Simulation summary

When the loss of one H atom from adsorbed COH to the Ni(111) surface, leaving CO* and H* is calculated with RPBE//rev-vdW-DF2 (remark: not checked against measurements), the reaction energy with each species adsorbed separately is -1.00 eV. When the etch step (*Cl)2(*N)AlCl → the surface without it + AlCl3(g) (AlCl3 leaving; once the site has reacted with 3 Cl2) on (10-10)-oriented AlN with a clean surface (0.93 nm² supercell) is calculated with r2SCAN+rVV10 (remark: not checked against measurements; no saddle was found), the activation energy is 2.60 eV. We ran LAK on r2SCAN geometries on 4H-SiC (P63mc) with Ga on 6.25% of the Si sites (3.0×10²¹ cm⁻³) (periodic array of neutral dopants, site beside 4 C (hexagonal), at the undoped r2SCAN lattice, site symmetry 3m, no spin-orbit coupling) (remark: not checked against measurements; another form is close in energy, and other methods may prefer it; its carriers are neither clearly free nor bound) and found that its shift on doping of the fourth-lowest level into which the conduction band edge splits is 0.495 eV and its spectral weight of the fourth-lowest level into which the conduction band edge splits is 8 %. When diffusion of tungsten-site magnesium via tungsten vacancies in tungsten (W) (path: the lowest for long-range travel) is calculated with DFT (PBEsol) (remark: this method missed its lab check), the lowest eigenvalue of the saddle-point elastic dipole tensor relative to the orientation-averaged ground state (positive for lattice expansion) is -4.0 eV, the intermediate principal value of the saddle-point elastic dipole tensor relative to the orientation-averaged ground state (positive = expansive) is 2.4 eV and the ΔP_max, largest principal elastic dipole of the transition state after subtracting the orientation-averaged ground-state dipole (positive for dilatation of the crystal) is 5.5 eV. When gaseous Mo(EtCp) (name: (ethylcyclopentadienyl)molybdenum) is calculated with r2SCAN-D4//ωB97X-D3(BJ) (remark: not checked against measurements), the adiabatic ionization potential with rearrangement of the cation is 5.68 eV, the E(neutral) − E(anion) with both at the neutral equilibrium geometry is 0.87 eV, the adiabatic electron affinity (EA_a) is 1.05 eV and the vertical photodetachment energy of the anion is 1.19 eV. When the reaction MoH2Cp2* + H* → MoH2(Cp)* + CpH* on Si-terminated tetragonal MoSi2(112) is calculated with rev-vdW-DF2 (remark: this method missed its lab check; the path may rise further; only an estimate, as no saddle converged; further bonds break past the saddle), the transition-state energy relative to the separately adsorbed reactants is 1.77 eV. When Sb on Si's site at the 30° Shockley partial in Si (space group Fd-3m) (Burgers vector 1/6⟨112⟩, line along ⟨110⟩, glide plane (111), core structure: glide set, with its core atoms paired along the line, one defect per 15.4 Å of line) is calculated with HSE06 on r2SCAN geometries (remark: the same calculation in r2SCAN missed its lab check), the Eb to the dislocation (q = +1, Eb > 0 attractive) is 0.20 eV. We ran ωB97M-V//ωB97X-D3(BJ) on the gas-phase dissociation SiF2(NHMe)⁺ → SiF2⁺ + NHMe (remark: not checked against measurements) and found that its 0 K dissociation energy is 5.71 eV. We ran B2GP-PLYP-D3(BJ)//ωB97X-D3(BJ) on the gas-phase dissociative electron attachment e⁻ + Si(OMe) → Si + OCH3⁻ (remark: not checked against measurements) and found that its thermodynamic threshold energy at 0 K is 3.04 eV. We ran CCSD(T)//ωB97X-D3(BJ) on the ionizing collision of an electron with a free C2H molecule producing CH + C⁺ + 2e (parent molecule: ethynyl radical) (remark: not checked against measurements) and found that its thermodynamic threshold energy at 0 K is 18.71 eV. We ran G0W0 from r2SCAN + r2SCAN relaxation energies on Ar_i in LiNbO3-type lithium tantalate (remark: the carriers may be the host's own; a lower state may be missing; the guest may have taken a host atom's site; the host's gap is unsure; the carriers probably lie mostly on the host's atoms; not converged with the cell's size; not checked against measurements) and found that its trap level Et − Ev (+3/+2) is 1.19 eV. We ran ωB97M-V/SMD//B3LYP-D4 with no outer waters on aqueous [NiF3(H2O)3] (octahedral, doublet) and found that its partial charge on Ni from IAO population analysis is 1.68 e, its average IAO charge per F ligand is -0.69 e, its IAO group charge averaged over the water ligands is 0.13 e, its IAO charge on the most positive H is 0.447 e and its Ni atomic spin density is 0.92. We ran RPBE//rev-vdW-DF2 on CH2CHCHCH2 overlayer on Mo(110) (supercell area of 1.12 nm²) and found that its mean adsorption energy (per adsorbate, negative for favorable adsorption) at a surface density of 0.9 nm⁻² is -1.49 eV, its mean adsorption energy (per adsorbate, negative for favorable adsorption) at a surface density of 1.8 nm⁻² is -1.45 eV, its mean adsorption energy (per adsorbate, negative for favorable adsorption) at a surface density of 2.7 nm⁻² is -1.32 eV and its mean adsorption energy (per adsorbate, negative for favorable adsorption) at a surface density of 3.6 nm⁻² is -0.99 eV. When the reaction Mo(CO)6 → MoC6O6(NH2)* (in which the surface's Si-N bond parts, with what it took from the surface in brackets) on amorphous Si3N4 with 4.3 NH2 and 4.3 NH per nm² (1.16 nm² cell, gas at 10 Pa) is calculated with transition-state theory on HSE06-D3(BJ)//r2SCAN+rVV10 (remark: r2SCAN+rVV10 missed its lab check on sticking probabilities; its edge-sharing tetrahedra may be unusually reactive; one patch of a glass that a learned potential made; the product can fall back, so it assumes a further step that takes 1 s; the slab has a lower form; with estimated vibrations), the lg(r_net / s⁻¹) per site, competing pathways excluded, T = 150 °C is -11.6, the lg(r_net / s⁻¹) per site, competing pathways excluded, T = 250 °C is -9.4, the lg(r_net / s⁻¹) per site, competing pathways excluded, T = 350 °C is -8.2 and the lg(r_net / s⁻¹) per site, competing pathways excluded, T = 450 °C is -8.6. When the dissociation of WCl5(OH) into WCl4(OH) and Cl in the gas phase is calculated with B2GP-PLYP-D3(BJ)//ωB97X-D3(BJ) (remark: not checked against measurements), the bond dissociation energy at 0 K is 2.29 eV. We ran optB86b-vdW on r2SCAN geometries on iron diffusion via vacancies in nickel monoaluminide (NiAl) (space group Pm-3m) (at a Ni lattice site with a paired Ni vacancy, rich limits bounded by the pure elements or by spontaneously forming vacancies, no competing compounds included) (remark: the same calculation in r2SCAN missed its lab check; an upper bound; diffusion in real samples may be far faster) and found that its Q with thermal equilibrium vacancies (Ni-rich limit) is 3.87 eV and its Q with thermal equilibrium vacancies (Al-rich limit) is 2.80 eV. We ran LC-ωPBE-D3(BJ)/SMD//B3LYP-D4 with no outer waters on the aqueous conversion of [Sc(HO2)3(H2O)3] (distorted dodecahedral, singlet, ligand bound by 3 O and 2 OH, protonated at O and coordinated O ×2) to [Sc(HO2)3(H2O)2] (pentagonal bipyramidal, singlet, ligand bound by 3 O and 2 OH, protonated at O and coordinated O ×2) (balanced by liquid water; ligand, in any protonation state: peroxide) (remark: not checked against measurements) and found that its Gibbs energy change under standard-state conditions at 25 °C is -7.4 kJ mol⁻¹. When octafluorocyclobutane adsorbed on hydroxylated wurtzite ZnO(10-10), with 3.0 terminal OH, 3.0 bridging OH and 3.0 H2O per nm² (molecularly adsorbed at 0.75 per nm²) is calculated with r2SCAN+rVV10 (remark: not checked against measurements), the energy of adsorption, negative when adsorption is favorable is -0.56 eV. We ran PBE0-D3(BJ)//ωB97X-D3(BJ) on the gas-phase dissociative electron attachment e⁻ + TiMeF3 → TiF3⁻ + CH3 (remark: not checked against measurements) and found that its thermodynamic threshold energy at 0 K is 1.51 eV. When B_Mg in magnesium oxide (MgO) (charge state 0, 1 unpaired spin, B displaced from the lattice site, defect density 1e20 cm⁻³) is calculated with r2SCAN + T-matrix and Boltzmann transport (remark: this method missed its lab check; leaves out scattering by the defect's spin or reorientation), the thermal conductivity (lattice part, 200 K) is 60.5 W/(m·K), the thermal conductivity (lattice part, 400 K) is 30.8 W/(m·K) and the thermal conductivity (lattice part, 600 K) is 20.6 W/(m·K). When the aqueous cleavage of the Ta-O bond of TaO(OH)2-OTaO(OH)2 (a cluster model of Ta2O5) by water (3 further explicit waters, in pure water, hydrolysis) is calculated with PBE0-D3(BJ)/SMD//B3LYP-D4 (remark: this method missed its lab check; the metal has fewer neighbors than in many solids, so may react far more easily than its film; the metal may hold too few waters; ωB97M-V's barriers on metals are below measured ones; forms with a further bridge, which can be much lower, were left out), the effective activation Gibbs energy at 25 °C (maximum rise above the lowest preceding minimum, reactants included) is 57.0 kJ mol⁻¹ and the log10 of the per-bond transition state theory rate in s⁻¹ at 25 °C in pure H2O is 2.8. We ran LAK on ScPd2Ga (space group Fm-3m) (r²SCAN geometry) (remark: the lattice has imaginary phonons at 295 K in one or more functionals) and found that its G/A (ballistic) across (001) is 0.721 ×10¹⁵ S/m², its G/A (ballistic) across (110) is 0.793 ×10¹⁵ S/m² and its G/A (ballistic) across (111) is 0.848 ×10¹⁵ S/m². When the elementary step SiHCl3* → SiHCl2* + Cl* on the Si-terminated (210) surface of HfSi (cell with b < c < a) is calculated with r2SCAN+rVV10//rev-vdW-DF2 (remark: the same calculation in rev-vdW-DF2 missed its lab check; the barrier may be too low, as DFT didn't follow the whole path; it probably has a faster way to split), the activation energy (Ea) relative to the adsorbed reactant state is 0.16 eV and the transition-state energy relative to the gas-phase reactant is -1.56 eV. When the gas-phase reaction Hf(CH3O)(MeCp)2(CH3) + cyclo[NHSiH2NHSiH2] → Hf(NHSiH2NHSiH2CH3)(CH3O)(MeCp)2 (second reactant: a molecular model of a silazane ring of two Si; surface modeled: silicon nitride) is calculated with transition-state theory with Eckart tunneling on r2SCAN-D4//ωB97X-D3(BJ) (remark: not checked against measurements; a structure keeps a stray imaginary mode), the log10 rate constant (cm3 molecule-1 s-1, 100 °C, high-P limit) is -26.7, the log10 rate constant (cm3 molecule-1 s-1, 200 °C, high-P limit) is -24.6, the log10 rate constant (cm3 molecule-1 s-1, 300 °C, high-P limit) is -23.2 and the log10 rate constant (cm3 molecule-1 s-1, 400 °C, high-P limit) is -22.2.